First-principles data

Task: estimate the HSE06 result for PbBiHfO4Cl (P21/c).
Answer: theoretical band-gap energy 1.39 eV

Task: estimate the r²SCAN result for the (104̄) facet of Cs₂Ag (P2₁/m).
Answer: work function φ 2.00 eV

Task: estimate the full matrix elements in PBEsol, on HSE06's bands result for CuBe₂GaS₄ (I4̄) (carriers: electrons).
Answer: full-matrix-element electron mobility 130 cm²/Vs

Task: estimate the HSE06 with spin-orbit coupling where it matters, averaged at 300 K result for TlDySe2 (R-3m) (remark: without spin-orbit coupling).
Answer: ⟨m_h*⟩ (HSE06) 0.26 mₑ

Task: estimate the Boltzmann equation in PET-MAD, on a structure that the potential relaxed and DFT didn't result for CuIn₂PS₂ (P4̄m2) (temperature: 300).
Answer: direction-averaged lattice thermal conductivity at room temperature from the phonon BTE with a machine-learning interatomic potential 6.39 W m-1 K-1, isotropic average of κ_l at room temperature in the absence of isotopic disorder (MLFF-based Boltzmann transport calculation) 6.43 W m-1 K-1, average phonon linewidth-to-frequency ratio at room temperature from the Boltzmann transport equation with a machine-learned interatomic potential 1.73 %, ratio of coherences' conductivity κ_C to total lattice thermal conductivity at room temperature (Boltzmann equation, machine-learned force field) 3.45 %, τ_4ph⁻¹/τ_tot⁻¹ for heat-carrying phonons at room temperature (machine-learned potential, Boltzmann equation) 21.1 % and MFP below which phonons contribute 50% of κ_lat at room temperature (ML potential, BTE) 91.3 nm

Q: What does PBEsol give for V₂H (C222)?
A: The volumetric mass density is 6.00 g cm⁻³ and the electronic density of states at the Fermi level N(E_F) is 0.68 per eV per atom.

Q: What does r²SCAN give for NiGa (P6/mmm)?
A: The enthalpy of formation is -0.40 eV atom⁻¹.
In experiments on NiGa (B2, Pm-3m), the formation enthalpy is -91 kJ/mol, or -0.47 eV/atom.

Q: What does HSE06 give for Sc(C₂H₃O₃N₂)(OH)F (P1̄)?
A: The theoretical band-gap energy is 5.44 eV.